Computed values

Task: estimate the HSE result for V_Ga + 3 H near the Al2SiO5/GaN(0001) interface (3.5 Å into the GaN from interface 1, the Ga face, (0001), of GaN against Al2SiO5) (remark: one site in one model; a metastable level; includes a wider rearrangement of the stack; an unsure charge correction; its depth differs with its charge; this method missed its lab check).
Answer: transition level above valence band of GaN (+5/+4) 1.56 eV, transition level above valence band of GaN (+4/+3) 1.63 eV and transition level above valence band of GaN (+3/+2) 1.67 eV

Task: estimate the TASK result for an N vacancy near the interface of pseudomorphic Al0.25Ga0.75N on GaN(0001) (1.0 Å into the Al0.25Ga0.75N from interface 1, the Ga face, (0001), of GaN against Al0.25Ga0.75N) (remark: one site in one model; the same calculation in HSE06 missed its lab check).
Answer: transition level above valence band of GaN (+3/+1) 0.00 eV, transition level above valence band of GaN (+1/0) 2.73 eV and transition level above valence band of GaN (0/-1) 2.77 eV

Task: estimate the TASK result for an N vacancy with added H near the interface of SiO2 on GaN(1-100) (0.5 Å into the GaN from interface 1) (remark: one site in one model; the passivant doesn't stay bonded at the defect; includes a wider rearrangement of the stack; its depth differs with its charge; the same calculation in HSE06 missed its lab check).
Answer: transition level above valence band of GaN (+4/+2) 0.37 eV

Q: What does r²SCAN give for interstitial O near the interface of Al2O3 on GaN(0001) (0.0 Å into the GaN from interface 2, the N face, (000-1), of GaN against Al2O3, bonded to 3 Ga at charge +2, bonded to 3 Al at charge -2) (remark: one site in one model; a metastable level in HSE06; not converged with the cell's size; the same calculation in HSE06 missed its lab check)?
A: The transition level above valence band of GaN (0/-1) is 1.59 eV.

Task: estimate the TASK result for a nitrogen dangling bond with three Ga neighbours plus an added F atom, near the interface of Si3N4 grown on the polar faces of GaN (1.0 Å into the GaN from interface 2, the N face, (000-1), of GaN against Si3N4) (remark: one site in one model; a lower structure may be missing; the passivant doesn't stay bonded at the defect; the defect moves or rebonds away from this site; a nearby site is lower; a lower state of another sort isn't counted; its depth differs with its charge; the same calculation in HSE06 missed its lab check).
Answer: transition level above valence band of GaN (0/-1) 0.20 eV

Q: What does HISS give for HfO2/GaN(0001) interface with a nearby oxygen vacancy (0.8 Å into the amorphous HfO2 from interface 1, the Ga face, (0001), of GaN against HfO2, at a site bonded to 1 Ga + 2 Hf) (remark: one site in one model; a metastable level in HSE06; includes a wider rearrangement of the stack; not converged with the cell's size; the same calculation in HSE06 missed its lab check)?
A: The transition level above valence band of GaN (+1/0) is 2.44 eV.